- K3Au5Tl [Imma]: DFT-r2SCAN perceptual lightness L* 77, CIE a* 4, colour coordinate b* 0.00, CIE 1976 a,b chroma 4
- YPt4CuGa2 [R-3m]: DFT-r2SCAN perceptual lightness L* 82, CIE a* 2, colour coordinate b* 7, CIE 1976 a,b chroma 8
- Sr2Cu4AlSi [P-3m1]: DFT-r2SCAN perceptual lightness L* 82, CIE a* -3, colour coordinate b* 15, CIE 1976 a,b chroma 16
- CuSbSe [P213, no. 198]: DFT-r2SCAN perceptual lightness L* 76, CIE a* 3, colour coordinate b* -6, CIE 1976 a,b chroma 7